According to LAK on r2SCAN geometries, an O atom (bonded to 3 Ga; 3.04 Å from the defect) at interstitial H (charge -1; as H on metal; nearest metals Zn at 1.6 Å, In at 2.1 Å, Ga at 2.3 Å, Ga at 2.9 Å and Ga at 3.0 Å) in amorphous InGaZnO4 (cooled at 270 K/ps) (remark: such values missed their lab check; a learned potential made the glass; usually not the lowest form at this charge) has a quadrupole coupling C_Q of ¹⁷O of 4.64 MHz.